According to r2SCAN+U, orthorhombic Li2CoO2 (Ibca, #73) has a magnetic moment of 0.00 μB per atom.
According to r2SCAN+U, orthorhombic K2MnO4 (Pnma, #62) (remark: the magnetic order is undecided) has a largest atomic moment of 0.81 μB, a magnetisation of 0.10 T and a lead of parallel spins over the best other order of 0.0 meV per magnetic atom.
According to r2SCAN+rVV10, Pt2ZrSe4 (I41/a) has a density of 9.17 g/cm³, an energy above competing phases of 86 meV/atom and a cohesive energy of 4.96 eV/atom.
At the DFT (r2SCAN) level, orthorhombic Co4Si3 (Pnma, #62) shows a largest atomic moment of 1.14 μB, a magnetisation of 0.47 T, a size of the spin polarisation at Fermi level of 32 % and a lead of parallel spins over the best other order of 26 meV per magnetic atom.
According to r2SCAN+U, rhombohedral Fe2O3 (R-3, #148) has a shear modulus of 85 GPa and a Young's modulus of 219 GPa. When Fe2O3 (hematite, R-3c) is measured, the shear modulus is 94 GPa and the Young's modulus is 200 GPa (approximate).
According to DFT (r2SCAN), orthorhombic Ta3Si (Cmcm, #63) has a magnetic moment of 0.00 μB per atom.
At the DFT (r2SCAN) level, orthorhombic V5Mn2Zn3 (Pmma, #51) (remark: the magnetic order is undecided) shows a largest atomic moment of 3.16 μB, a magnetisation of 0.04 T and a size of the spin polarisation at Fermi level of 4 %.
At the DFT (r2SCAN) level, tetragonal Ni3Pd2Cu (P4/mmm, #123) (remark: the magnetic order is undecided) shows a largest atomic moment of 0.84 μB, a magnetisation of 0.40 T, a size of the spin polarisation at Fermi level of 64 % and a lead of parallel spins over the best other order of 1 meV per magnetic atom.
According to r2SCAN+rVV10, FeTiAsSe2 (C2/m) has a magnetic moment of 0.00 μB per atom.
According to DFT (r2SCAN), rhombohedral Gd3InO6 (R-3, #148) has a density of 7.53 g/cm³, an energy above competing phases of 8 meV/atom and a cohesive energy of 6.40 eV/atom.
According to r2SCAN+rVV10, monoclinic Ba3Zn2O5 (P21/c, #14) has a magnetic moment of 0.00 μB per atom.
At the DFT (r2SCAN) level, orthorhombic Sc2Mn3Fe (Cmcm, #63) shows a bulk modulus of 76 GPa.
According to r2SCAN+rVV10, monoclinic NbPd3Te3 (P21/m, #11) has a density of 8.13 g/cm³, an energy above competing phases of 72 meV/atom, a cohesive energy of 4.34 eV/atom and a states at Fermi level of 0.39 per eV per atom.
According to DFT (r2SCAN), trigonal BaIn2Ge6As2 (P-3m1, #164) has a volume of 26.1 Å³ per atom.
At the r2SCAN+rVV10 level, monoclinic In2Ge2S3 (Cm, #8) shows a volume of 25.1 Å³ per atom.
According to DFT (r2SCAN), Cs2KMnH6 (I4/mmm) has a largest atomic moment of 2.98 μB, a magnetisation of 0.25 T, a size of the spin polarisation at Fermi level of 100 % and a lead of parallel spins over the best other order of 18 meV per magnetic atom.
At the DFT (r2SCAN) level, a monoclinic Fe3InO6(011) slab (Pc, #7) shows a surface energy of 1.24 J/m².
At the hybrid DFT (HSE06) level, CdZn3Si4As8 (P1) shows a density of 4.77 g/cm³ and an energy above competing phases of 6 meV/atom.
According to hybrid DFT (HSE06), tetragonal MnO (I-4m2, #119) has a computed least direct gap of 1.93 eV and a density of 4.50 g/cm³. Experimentally, MnO (Fm-3m) has a density of 5.39 g/cm³ (single crystal, 298 K).
At the hybrid DFT (HSE06) level, trigonal CaMgAsI (P-3m1, #164) shows a computed least direct gap of 3.17 eV, a density of 3.53 g/cm³ and an energy above competing phases of 7 meV/atom.
At the r2SCAN+U+rVV10 level, monoclinic Cu2O(SeO4) (C2/c, #15) shows a density of 5.20 g/cm³ and an energy above competing phases of 61 meV/atom.
At the DFT (r2SCAN) level, TaGaC (Pma2) shows a density of 10.59 g/cm³, an energy above competing phases of 46 meV/atom, a cohesive energy of 6.55 eV/atom and a states at Fermi level of 0.28 per eV per atom.
According to r2SCAN+rVV10, monoclinic ordered In0.5Ga0.5Sb2 (Pm, #6) has a volume of 31.4 Å³ per atom.
At the r2SCAN+U+rVV10 level, Tl4Cu9O8 (C2/m) shows a volume of 15.4 Å³ per atom.
According to DFT (r2SCAN), cubic BiOF (P213, #198) has a formation energy of -1.86 eV per atom.
According to DFT (r2SCAN), tetragonal Na14LaTcSi4O20 (I-4, #82) has a magnetic moment of 0.00 μB per atom.
According to G0W0@HSE06 with spin-orbit coupling, Sb2As2Se3 (R-3m) (start: HSE06) has a margin of the class by G0W0 of 0.96 eV, an inversion energy by G0W0 (negative if inverted) of -0.96 eV and a lasting inversion energy by G0W0 of -0.96 eV.
According to DFT (r2SCAN), hexagonal Hf5B2 (P-6m2, #187) has a volume of 17.1 Å³ per atom.
At the DFT (r2SCAN) level, orthorhombic TcMn6Os (Amm2, #38) shows a largest atomic moment of 3.55 μB, a magnetisation of 0.68 T and a size of the spin polarisation at Fermi level of 36 %.
According to G0W0's levels and their symmetry (from r2SCAN, with HSE06's spin-orbit coupling), rhombohedral Bi2Se3 (R-3m) (start: r²SCAN) has a margin of the class by G0W0 of 0.13 eV and an inversion energy by G0W0 (negative if inverted) of 0.13 eV.
According to DFT (r2SCAN), rhombohedral ZrTi2NbMoN5 (R3m, #160) has a volume of 10.4 Å³ per atom.
At the r2SCAN+rVV10 level, tetragonal CuPtS2 (P42/m, #84) shows a formation energy of -0.33 eV per atom.